With DFT (LDA), we obtain for Hg2SeTe (space group I-42m) (remark: doubtful: it includes the strain energy of another functional's geometry) an E_rel (reference: P-4m2 ordering, 33% unlike pairs) of -1.187 meV/atom.